Computed values

We ran PBEsol+D3(BJ) on CaBePH (space group P3m1) and found that its formation energy is -0.87 eV atom⁻¹.

When C16H10ZnN4O2 (space group P-1) is calculated with rVV10, the lowest optical phonon frequency at Γ (imaginary shown as negative) is -98.96 cm^-1.

When Hf2Ru2SiGe3 (space group Amm2) is calculated with PBEsol, the calculated bandgap energy is 0.00 eV.

When molybdenum titanium selenide (Mo2TiSe6) (space group P-31m) is calculated with SCAN+rVV10, the calculated bandgap energy is 0.00 eV.

We ran vdW-DF3-opt2 on Ba2IrRhBi2F2 (space group P-4m2) and found that its density of states within about 0.2 eV of the Fermi energy is 0.580 states/eV per atom.

When the Y-Pt-Pd compound Y2Pt3Pd3 (space group Pmmm) is calculated with r2SCAN, the density of states within about 0.2 eV of the Fermi energy is 0.630 states/eV per atom.

When GeIn2Te4 (space group I-4m2) is calculated with r2SCAN, the theoretical density is 6.294 g cm⁻³, the mean distance to the closest neighbouring atom is 2.917 angstrom, the a-axis lattice constant is 6.049 angstrom, the unit-cell edge length c is 11.72 angstrom and the average distance from the In site to its 6 nearest neighbors is 2.997 angstrom.

When the Ca-Mg-Pr compound CaMg6Pr (space group P-6m2) is calculated with BEEF-vdW, the net magnetic moment μ is 0.34 μB/atom.